PBEsol ΔSCF on r2SCAN+rVV10 geometries predicts that a C atom (bonded to 3 H and C; one of 2 alike) of intact adsorbed Hf(MeCp)2Me(OMe) on hydroxylated monoclinic HfO2(-111), with 2.3 terminal OH and 2.3 bridging OH per nm² (coverage 0.76 per nm²) (remark: not checked against measurements) has a core-level C 1s binding-energy shift (relative to C bonded to 3 H and C in gaseous Hf(MeCp)2Me(OMe)) of -0.72 eV. CCSD(T) with measured sublimation enthalpies predicts that the reaction Ir(MeCp)(cod)(g) + 4/11 (CH3)3CNH2(g) → Ir(s) + 1.886 cod(g) + 4/11 HCN(g) (cod: 1,5-cyclooctadiene) has a Δ_rH(298 K) of 1.29 eV. r2SCAN+rVV10 gives the reaction Si-N + H2O → Si-OH + H-N of one molecule with one Si-N bond in amorphous Si4O5N2 (at one 1.73 Å bond picked as typical, with the attacked Si bonded to 2 O and 2 N, and the leaving N to 3 Si at angles of 131° and 131° to the bond) (remark: this method missed its lab check on reaction energies; a learned potential made the glass; the attacked bond doesn't fully break) a product-state energy with the free molecule plus empty glass as the zero of energy (negative = more stable) of 0.20 eV. HSE06 ΔSCF on r2SCAN geometries predicts that a hydroxyl's O at interstitial H (charge +1) in amorphous In-Ga-Zn-O (In:Ga:Zn = 1:4:1) (remark: a learned potential made the glass; some sites include a lasting rearrangement of the glass) has a site-to-site variation (1σ) in the O 1s core-level shift across 8 sites of 0.42 eV. LAK on r2SCAN geometries predicts that an O atom (bonded to 3 In and 1 Zn at 2.07 to 2.42 Å) in amorphous In-Zn oxide (In:Zn = 5:1) (defect-free, quenched sample 1) (remark: such values missed their lab check; a learned potential made the glass) has a ¹⁷O quadrupolar coupling constant C_Q of 3.36 MHz. HSE06 on r2SCAN geometries gives an O atom (of a hydroxyl; neighbours Ga at 1.88 Å (which has 4 O), Zn at 2.27 Å (5 O); H at 0.983 Å; 0.98 Å from the defect) at interstitial H (charge -1; as a hydroxyl; nearest metals Zn at 2.2 Å, Ga at 2.4 Å, Ga at 2.6 Å, In at 2.7 Å and Ga at 3.1 Å) in amorphous InGaZnO4 (remark: such values missed their lab check; a learned potential made the glass; the structure isn't a minimum in HSE06; metals trap two of the electrons, and in HSE06 such forms are almost never as stable as charge +1; includes a lasting rearrangement of the glass) a ¹⁷O quadrupolar coupling constant C_Q of 5.70 MHz and an EFG tensor asymmetry of 0.77. LAK on r2SCAN geometries predicts that a Zn atom (bonded to 5 O at 1.99 to 2.35 Å) in amorphous Ga-Zn oxide (Ga:Zn = 1:1) (defect-free, quenched sample 1) (remark: such values missed their lab check; a learned potential made the glass) has a C_Q(⁶⁷Zn) of -15.3 MHz. r2SCAN+rVV10//rev-vdW-DF2 predicts that splitting of chemisorbed CH₃CHCH₂ into adsorbed CH₃CHCH and a hydrogen adatom on Si-terminated CoSi₂(111) (remark: the same calculation in rev-vdW-DF2 missed its lab check; the saddle has no imaginary mode on a rigid slab) has an E_TS − E_IS, with the adsorbed reactant as initial state of 0.74 eV and an E_TS relative to the gas-phase reactant of -0.22 eV. PBE0-D3(BJ)/SMD//B3LYP-D4 gives the aqueous cleavage of the Si-Si bond of SiHF-Si on an edge of a ten-atom cage cut from silicon and capped with H, as on a (100) face (a cluster model of silicon) by water (3 further explicit waters, in pure water, associative path) (remark: this method missed its lab check) a Gibbs energy change ΔG for forming the prereaction complex from the separated reactants at 25 °C of 28.1 kJ mol⁻¹, a first transition-state Gibbs energy referenced to infinitely separated reactants (silicon–oxygen bond formation and 2 hydrogen transfers, 25 °C) of 65.4 kJ mol⁻¹, a Gibbs energy change from the separated reactants to the first intermediate (adduct) at 25 °C of 56.7 kJ mol⁻¹, a Gibbs free energy ΔG at 25 °C of the second transition state, in which the Si–Si bond breaks, referenced to infinitely separated reactants of 74.4 kJ mol⁻¹, a Gibbs free energy change at 25 °C from the separated reactants to the second intermediate, with the bond broken and a new group bonded to the central atom of 63.4 kJ mol⁻¹ and a Gibbs free energy of TS3 (2 H transfers) relative to the separated reactants at 25 °C of 65.2 kJ mol⁻¹. PBE0-D3(BJ)//ωB97X-D3(BJ) predicts that I atom elimination from BI₂ upon gas-phase electron capture to leave the BI⁻ anion (remark: not checked against measurements) has a 0 K thermochemical threshold energy of 1.74 eV. optB88-vdW//r2SCAN+rVV10 predicts that the reaction O-H* + Ru(cymene)(chd) → O-Ru(chd)(cymene·H)* (Ru(cymene)(chd) = (1,3-cyclohexadiene)(p-cymene)ruthenium) on amorphous SiO2 with 4.1 OH per nm² (1.45 nm² cell) (remark: r2SCAN+rVV10 missed its lab check on barriers; a lower path may exist; one patch of a glass that a learned potential made; the adsorbed and transition states count from slightly different forms of the surface; the reference surface relaxed to a lower form; the slab has a lower form) has a transition-state energy relative to the adsorbed state of 1.49 eV. ωB97M-V//ωB97X-D3(BJ) gives gaseous Co(CO)2(CNMe) (name: dicarbonyl(methyl isocyanide)cobalt) (remark: not checked against measurements) an electron affinity (adiabatic) of 0.84 eV. HSE06 predicts that interstitial N in wurtzite ZnO in P63mc (charge +2, spin 1/2, about Cs symmetry, nucleus: N with 2 O at 1.33 to 1.36 Å and 1 Zn at 1.97 Å, part of the defect and with the most spin) (remark: this charge is never the stable one) has an isotropic ¹⁴N hfcc of 44.9 MHz, an axial part b of the ¹⁴N hyperfine interaction (A∥ = a_iso + 2b) of 41.1 MHz, a ¹⁴N quadrupole coupling constant e²qQ/h of 5.07 MHz, an asymmetry parameter of the electric-field-gradient (EFG) tensor of 0.41, a Voronoi spin population of the atom of 0.660 electrons and a l = 0 projected spin population in the atom's PAW sphere of 0.024 electrons. r2SCAN gives the 24 Zn atoms in amorphous In-Ga-Zn-O (In:Ga:Zn = 3:1:2) (pristine structure from quench run 6) (remark: such values missed their lab check; a learned potential made the glass) an avg. ⁶⁷Zn QCC magnitude (C_Q, all sites) of 18.0 MHz, a site-averaged magnitude of the ⁶⁷Zn NMR quadrupolar coupling C_Q (15 sites with 4 O in the first coordination shell) of 20.7 MHz and a site-averaged magnitude of the ⁶⁷Zn NMR quadrupolar coupling C_Q (7 sites with 5 O in the first coordination shell) of 13.5 MHz. scalar-relativistic MP2 gives a pair of neutral Si and Ba atoms in vacuum (classical trajectories on the repulsive branch of the lowest potential curve found, at the stated c.m. energy) (remark: not checked against measurements) an elastic momentum-transfer cross section Q_m at 100 eV of 4.70 Å² and an elastic momentum-transfer cross section Q_m at 300 eV of 2.67 Å². DD-PBE0 on r2SCAN geometries gives a single interstitial Cu atom in a-InGaZnO₄ (charge state q = +2, electron chemical potential at midgap, average over the cells' most stable sites) (remark: not checked against measurements; a learned potential made the glass) a solution energy relative to a free Cu atom of -4.69 eV. r2SCAN predicts that an O atom (bonded to 1 In and 2 Zn; to 1 In and 3 Zn without the defect; 3.06 Å from the defect) at an O vacancy holding two H (charge +2; as one H on metal and a hydroxyl; the missing O was bonded to 3 In and 1 Zn; nearest metals Zn at 2.1 Å, In at 2.1 Å, In at 2.2 Å, In at 2.7 Å and Zn at 2.8 Å) in amorphous indium-zinc oxide (1:3 In:Zn) (remark: such values missed their lab check; a learned potential made the glass) has a ¹⁷O quadrupolar coupling constant C_Q of 4.56 MHz and an EFG tensor asymmetry of 0.31. rev-vdW-DF2 gives the band of the bend of OH bonded to two Zr (the higher in wavenumber of 2 such; 2 modes per cell) at the reacting site after the step O-H* + HfCl4 → O-HfCl3* + HCl on hydroxyl-covered monoclinic ZrO₂(1̄11) with 4.5 bridged OH groups per nm² (cell area 1.3 nm²) (remark: such values missed their lab check in r2SCAN+rVV10; the product may have lower forms) an ω_harm (intensity-weighted mean) of 811 1/cm. a collision-limit estimate on CCSD(T)//PBE0-D3(BJ) gives the gas-phase reaction Si(CF3)4 → Si(CF3)3 + CF3 (remark: not checked against measurements) a common logarithm of an upper bound on the high-pressure-limit rate constant in s⁻¹ at 200 °C of -17.7, a common logarithm of an upper bound on the high-pressure-limit rate constant in s⁻¹ at 300 °C of -11.0 and a common logarithm of an upper bound on the high-pressure-limit rate constant in s⁻¹ at 400 °C of -6.4. harmonic transition-state theory on optB88-vdW//rev-vdW-DF2 predicts that SiCl₂OH(a) → SiCl₂(a) + OH(a) on the (110) face of CsCl-prototype RuSi terminated by both Ru and Si (remark: the same calculation in rev-vdW-DF2 missed its lab check on barriers) has a lg(k_fwd/s⁻¹) at 200 °C of 3.1, a lg(k_fwd/s⁻¹) at 300 °C of 4.8, a lg(k_fwd/s⁻¹) at 400 °C of 6.0 and a common logarithm of the rate constant of the back reaction in s⁻¹ per site, at 300 °C and unit coverages of 10.2. RPBE predicts that a single copper adatom at an A-type step, with its square microfacet, on Rh(111) (remark: the same calculation in r2SCAN+rVV10 missed its lab check on metal adatoms) has an adatom binding energy at the foot of the step, relative to the free atom (negative if bound) of -3.253 eV. harmonic transition-state theory on r2SCAN+rVV10//rev-vdW-DF2 predicts that the surface reaction Al(C₂H₅)₃I(ads) + TiI₃(ads) → Al(C₂H₅)₂I(ads) + Ti(C₂H₅)I₃(ads) on Al-terminated Al₃Ti(110) (remark: the same calculation in rev-vdW-DF2 missed its lab check on barriers; may include the slab's own magnetism; the barrier may be too low, as DFT didn't follow the whole path) has a log10 of the forward rate constant in site⁻¹ s⁻¹ at 200 °C and unit coverages of 5.0, a log10 of the forward rate constant in site⁻¹ s⁻¹ at 300 °C and unit coverages of 6.2, a log10 of the forward rate constant in site⁻¹ s⁻¹ at 400 °C and unit coverages of 7.0 and a common logarithm of the rate constant of the back reaction in s⁻¹ per site, at 300 °C and unit coverages of 3.6. rev-vdW-DF2//r2SCAN+rVV10 predicts that the etch step *RuO2 + *F → RuO2F(g) (the Ru is an adatom, and takes F from the terrace) on (0001) surface of ruthenium carrying 1.0 F per nm² on the terrace (1.01 nm² surface cell) (remark: not checked against measurements; a higher saddle may lie on the way; a structure isn't fully relaxed; its electronic state is in doubt) has a forward activation energy of 0.44 eV and a backward barrier from the adsorbed product state of 0.72 eV. r2SCAN-D4//ωB97X-D3(BJ) gives the gas-phase dissociative electron attachment e⁻ + Ir(OMe) → Ir⁻ + OCH3 (remark: not checked against measurements) a 0 K thermochemical threshold energy of 1.38 eV. r2SCAN+rVV10 predicts that the reaction Si-H + NH3 → Si-NH2 + H2 of one molecule with one Si-H bond in amorphous Si₄₆N₃₂C₂₆H₂₈ (SiCN:H, [H] = 21 at.%) (cleavage of one 1.49 Å bond chosen for a low-lying transition state, between an attacked Si bonded to 1 H and 3 N and a leaving H bonded to 1 Si) (remark: not checked against measurements; the glass is a bond-switching model; this glass's gap and easiest reactions may be those of defects) has an E(pre-reaction complex) − E(empty glass) − E(free molecule) of -0.52 eV. rev-vdW-DF2//r2SCAN+rVV10 gives the reaction H(g) → H(surface) on initially bare Pd(111), after adsorbing 15.3 H per nm² (0.79 nm² cell) (remark: r2SCAN+rVV10 missed its lab check; its electronic state is in doubt; r2SCAN+rVV10's magnetism here may be an artefact) a mean energy of reaction for building up this coverage from zero of -2.91 eV. r2SCAN predicts that interfacial Cl in the Ir(111)/N-TiN(111) coincidence interface (N-terminated TiN) (energetically preferred interstitial site, solute coverage of one atom per 1.02 nm², surface unit cells matched 16:13, relative rotation 13.9°, 0.8% and 0.8% strain on TiN) (remark: not checked against measurements; an idealized interface, with no sites tried inside the TiN) has an energy of the segregated solute minus that of the solute on a substitutional site in bulk Ir of -3.11 eV. LAK on r2SCAN geometries gives SiGe (F-43m) with Bi on 3.7% of the Si sites (8.7×10²⁰ cm⁻³) (ordered alloy, periodic array of neutral dopants, at the undoped r2SCAN lattice, no spin-orbit coupling) (remark: the same calculation in HSE06 missed its lab check) a computed change in E_g with doping (host-like valence edge to host-like conduction edge) of -0.072 eV. r2SCAN+rVV10 predicts that the band of the antisymmetric deformation of SiH3 bonded to Ge (mixed with the antisymmetric deformation of SiH3 bonded to Si; 2 modes per cell) at the reacting site after the step Si2H6(g) → SiH3* + SiH3* (at neighbouring atoms of two dimers in one row (bare Si and bare Ge)) on Si(001)-2×1 with all other surface sites capped by H (cell area 2.4 nm²) (remark: not checked against measurements; this method's intensities are noisy on Si and Ge, and weak ones by twofold or more; the product may have lower forms) has an IR intensity per cell with the field normal to the surface of 0.6 km/mol. transition-state theory on r2SCAN+rVV10 (no better than guessing on published processes) gives the initial uptake of (cyclopentadienyl)tris(dimethylamido)hafnium after the inhibitor thiophene (100 Pa; a layer with a one-molecule gap in each cell wherever it stays) on bare W(110) versus amorphous SiO2 with 4.1 OH per nm² (precursor at 10 Pa) (remark: this method missed its lab check on sticking probabilities; first steps on ideal surfaces, not a film's selectivity; one patch of a glass that a learned potential made; the slab has a lower form; this approach missed its lab check on selectivity; uptake on W(110) is rough) a decadic logarithm of the uptake rate ratio r(W(110))/r(SiO₂) at 150 °C of 0.0, a decadic logarithm of the uptake rate ratio r(W(110))/r(SiO₂) at 250 °C of -1.1 and a decadic logarithm of the uptake rate ratio r(W(110))/r(SiO₂) at 350 °C of -2.6. harmonic transition-state theory on r2SCAN+rVV10//rev-vdW-DF2 gives loss of one H atom from adsorbed HCO to the surface, forming CO* and H*, on Al-terminated CuAl₂(001) (θ phase) (remark: the same calculation in rev-vdW-DF2 missed its lab check on barriers) a lg(k_fwd/s⁻¹) at 200 °C of -2.9, a lg(k_fwd/s⁻¹) at 300 °C of 0.1, a lg(k_fwd/s⁻¹) at 400 °C of 2.3 and a common logarithm of the rate constant of the back reaction in s⁻¹ per site, at 300 °C and unit coverages of 11.8. ωB97M-V//ωB97X-D3(BJ) predicts that the gas-phase dissociation AlH(tBu)⁻ → Al(tBu) + H⁻ (remark: not checked against measurements) has a ΔE of dissociation at 0 K of 2.28 eV.